We ran r2SCAN+SOC on CaGeP2 (I-42d) and found that its atomic volume is 23.0 Å³/atom.
We ran DFT-r2SCAN on AlLiMgZn3 (R3m) and found that its atomic volume is 16.1 Å³/atom.